{"compound": "ZnGaInO4", "space_group": "R3m", "system": "Co-on-In substitution, 1 out of 4", "method": "HSE06", "length of lattice vector a [Å]": 3.261, "unit-cell edge length c [Å]": 25.63, "⟨d⟩ from the doped site to its 6 NNs [Å]": 1.982, "relative change in volume per atom [%]": -3.571}
{"compound": "Tl3OAt", "space_group": "P63/mmc", "method": "HSE06", "length of lattice vector a [Å]": 7.436, "unit-cell edge length c [Å]": 6.514, "ρ [g cm⁻³]": 8.933, "avg. NN distance r_NN [Å]": 2.804, "minimum interatomic distance [Å]": 2.574}
{"compound": "MoTaN", "space_group": "P4/nmm", "method": "r²SCAN", "length of lattice vector a [Å]": 3.081, "unit-cell edge length c [Å]": 7.829, "ρ [g cm⁻³]": 13.00, "avg. NN distance r_NN [Å]": 2.196, "average Mo nearest-neighbor distance [Å]": 2.192, "experimental value": "a = 3.081, c = 7.8 Å (Z phase, filled θ-CuTi type)"}
{"compound": "CsCl-type CoSi", "system": "W-on-Co substitution, 1 out of 16", "method": "r²SCAN", "length of lattice vector a [Å]": 2.783, "⟨d⟩ from the doped site to its 8 NNs [Å]": 2.471, "relative change in volume per atom [%]": 2.113}
{"compound": "NpSi2", "space_group": "C2/c", "method": "PBEsol", "length of lattice vector a [Å]": 5.486, "cell parameter along the b axis [Å]": 5.480, "unit-cell edge length c [Å]": 7.523}
{"compound": "GeSb2Te4", "space_group": "R3m", "system": "Fe substituting for Ge, 1 in 4", "method": "rev-vdW-DF2", "length of lattice vector a [Å]": 4.221, "unit-cell edge length c [Å]": 42.15, "⟨d⟩ from the doped site to its 3 NNs [Å]": 2.664, "relative change in volume per atom [%]": -2.245}
{"compound": "Al4Ca5", "space_group": "C2/m", "method": "r²SCAN", "length of lattice vector a [Å]": 11.03, "cell parameter along the b axis [Å]": 4.847, "unit-cell edge length c [Å]": 10.85}
{"compound": "TaWMo2N4", "space_group": "P-3m1", "system": "Ti substituting for Mo, 1 in 8", "method": "r²SCAN", "length of lattice vector a [Å]": 2.853, "unit-cell edge length c [Å]": 11.52, "⟨d⟩ from the doped site to its 6 NNs [Å]": 2.136, "relative change in volume per atom [%]": -0.363}
{"compound": "Zn2BiVO6", "space_group": "P-1", "system": "As substituting for O (site 1 of 6), 1 in 24", "method": "HSE06", "length of lattice vector a [Å]": 5.907, "cell parameter along the b axis [Å]": 6.840, "unit-cell edge length c [Å]": 7.249, "mean shortest interatomic distance from the doping site [Å]": 2.320, "relative change in volume per atom [%]": 5.825}
{"compound": "CoY2MgC", "space_group": "P4/mmm", "method": "r²SCAN", "length of lattice vector a [Å]": 5.083, "unit-cell edge length c [Å]": 3.650}
{"compound": "ZrHf2Co6Si6", "space_group": "Fmmm", "system": "Bi-on-Si substitution (site 2 of 2), 1 out of 18", "method": "r²SCAN", "length of lattice vector a [Å]": 5.276, "cell parameter along the b axis [Å]": 9.680, "unit-cell edge length c [Å]": 15.82, "⟨d⟩ from the doped site to its 5 NNs [Å]": 2.471, "relative change in volume per atom [%]": 2.514}
{"compound": "Ta2NiO6", "space_group": "P42/mnm", "system": "Mo-on-Ni substitution, 1 out of 4", "method": "r²SCAN", "length of lattice vector a [Å]": 4.752, "unit-cell edge length c [Å]": 9.116, "⟨d⟩ from the doped site to its 6 NNs [Å]": 2.100, "relative change in volume per atom [%]": 1.401}
{"compound": "SrRh4P3", "space_group": "P4/mmm", "system": "Se substituting for P (4-fold site), 1 in 12", "method": "r²SCAN", "length of lattice vector a [Å]": 3.924, "unit-cell edge length c [Å]": 8.750, "⟨d⟩ from the doped site to its 4 NNs [Å]": 2.521, "relative change in volume per atom [%]": 1.184}
{"compound": "FeMn3P2", "space_group": "Pm", "system": "Cu-on-Fe substitution, 1 out of 4", "method": "r²SCAN", "remark": "doubtful", "length of lattice vector a [Å]": 6.094, "cell parameter along the b axis [Å]": 3.548, "unit-cell edge length c [Å]": 6.872, "⟨d⟩ from the doped site to its 4 NNs [Å]": 2.338, "relative change in volume per atom [%]": 2.698}
{"compound": "Ir8Nb", "space_group": "I4/mmm", "method": "r²SCAN", "length of lattice vector a [Å]": 8.214, "unit-cell edge length c [Å]": 3.873, "ρ [g cm⁻³]": 20.73, "avg. NN distance r_NN [Å]": 2.722, "minimum interatomic distance [Å]": 2.709}
{"compound": "PtZr2HfTe8", "space_group": "P3m1", "system": "Se-on-Te substitution (site 3 of 8), 1 out of 32", "method": "r2SCAN+D3(BJ)", "length of lattice vector a [Å]": 3.983, "unit-cell edge length c [Å]": 25.54, "⟨d⟩ from the doped site to its 3 NNs [Å]": 2.693, "relative change in volume per atom [%]": -0.345}
{"compound": "purple gold (Al2Au)", "system": "Bi-on-Al substitution, 1 out of 32", "method": "r²SCAN", "length of lattice vector a [Å]": 6.047, "⟨d⟩ from the doped site to its 4 NNs [Å]": 2.792, "relative change in volume per atom [%]": 1.831}
{"compound": "FeNiTe", "system": "sheet", "method": "r²SCAN", "length of lattice vector a [Å]": 4.033, "thickness d from the bottommost to the topmost atom [Å]": 4.546}
{"compound": "AgCrTi2", "space_group": "P4/mmm", "method": "r²SCAN", "length of lattice vector a [Å]": 3.056, "unit-cell edge length c [Å]": 6.611}
{"compound": "HfIn2Se3", "space_group": "P21/m", "method": "rVV10", "length of lattice vector a [Å]": 8.194, "cell parameter along the b axis [Å]": 3.915, "unit-cell edge length c [Å]": 10.70, "ρ [g cm⁻³]": 6.295, "avg. NN distance r_NN [Å]": 2.807, "interaxial angle β in the conventional cell [deg]": 97.40}
{"compound": "Ca2ScAg3", "space_group": "P4/mmm", "system": "Pd substituting for Ag (13-fold site), 8.33% Pd", "method": "r²SCAN", "length of lattice vector a [Å]": 3.546, "unit-cell edge length c [Å]": 10.93, "⟨d⟩ from the doped site to its 13 NNs [Å]": 3.186, "relative change in volume per atom [%]": -0.995}
{"compound": "Ca2Nb2O7", "space_group": "Fd-3m", "system": "Fe substituting for Nb, 1 in 8", "method": "r²SCAN", "length of lattice vector a [Å]": 10.36, "⟨d⟩ from the doped site to its 6 NNs [Å]": 1.851, "relative change in volume per atom [%]": -2.267}
{"compound": "AgCuAl4", "space_group": "P3m1", "method": "r²SCAN", "length of lattice vector a [Å]": 2.824, "unit-cell edge length c [Å]": 13.36, "ρ [g cm⁻³]": 5.029, "avg. NN distance r_NN [Å]": 2.707, "minimum interatomic distance [Å]": 2.531}
{"compound": "VZnSc2O6", "space_group": "P1", "system": "F-on-O substitution (site 3 of 6), 1 out of 18", "method": "HSE06", "length of lattice vector a [Å]": 5.173, "cell parameter along the b axis [Å]": 5.212, "unit-cell edge length c [Å]": 5.579, "⟨d⟩ from the doped site to its 4 NNs [Å]": 2.232, "relative change in volume per atom [%]": 1.035}